DFT results

r2SCAN meta-GGA gives Cd incorporated on the Na sublattice (site 1 of 2) in weberite Na$_{2}$NiGaF$_{7}$ (site fraction 1/8) (remark: not the ground state) a substitution energy E$_{sub}$ of 4.0 eV.
DFT (PBEsol) gives Nb substituting for Ga in wurtzite GaP (space group P63mc) (1 in 18) a substitution energy E$_{sub}$ of 1.9 eV.
MACE-MPA-0 (machine-learned potential) predicts that Co incorporated on the Ru sublattice in tetragonal YRuGa$_{5}$ (space group P4/mmm) (site fraction 1/4) has a substitution energy E$_{sub}$ of 0.3 eV.
DFT (PBEsol) predicts that S incorporated on the O sublattice (next to 2 Pt) in orthorhombic Ca$_{2}$PtO$_{4}$ (space group Pbam) (site fraction 1/16) has a substitution energy E$_{sub}$ of 1.6 eV.
r2SCAN+D3(BJ) gives O incorporated on the C sublattice in B1 thorium monocarbide (site fraction 1/16) (remark: doubtful) a substitution energy E$_{sub}$ of -6.0 eV.
r2SCAN meta-GGA gives Nb incorporated on the Ti sublattice in orthorhombic TiCoAs (space group Pnma) (site fraction 1/8) a substitution energy E$_{sub}$ of 0.8 eV.
PET-MAD-S 1.6 (machine-learned potential) predicts that Cd substituting for Ag (site 2 of 2) in Mg4Ag3Ga (space group P4/mmm) (1 in 12) (remark: doubtful: it relaxed to a cell whose proportions differ from the given one's by over 8%) has a substitution energy E$_{sub}$ of 0.3 eV.
SG4 predicts that Se substituting for Te (site 1 of 2) in YAgTe2O8 (space group I-4) (1 in 8) has a substitution energy E$_{sub}$ of 0.9 eV.
r2SCAN meta-GGA predicts that Ni substituting for Mn (site 1 of 2) in Mn3Ge (space group I4/mmm) (1 in 24) (remark: doubtful) has a substitution energy E$_{sub}$ of 0.2 eV.
PET-MAD-S 1.6 (machine-learned potential) gives S incorporated on the Se sublattice (next to 1 Pb and 5 Sn) in orthorhombic PbSn$_{3}$Se$_{4}$ (space group Cmmm) (site fraction 1/16) (remark: doubtful: the cells may differ in a second way, such as a distortion that only some of them made, so their differences needn't come from the stated change) a substitution energy E$_{sub}$ of -0.1 eV.
r2SCAN meta-GGA predicts that C substituting for B (3-fold site) in YNiB4 (space group I4/mmm) (1 in 16) has a substitution energy E$_{sub}$ of 0.9 eV.
r2SCAN+rVV10 predicts that V substituting for Cr in SrMnCr2O8 (space group P-3) (1 in 6) (remark: not the ground state) has a substitution energy E$_{sub}$ of -1.8 eV.